First-principles data

Crystal	Symmetry	Method	Remark	ΔE_f [eV/atom]
Hg2ZnTe3	Cc	N12	doubtful: it includes the strain energy of another functional's geometry	-0.23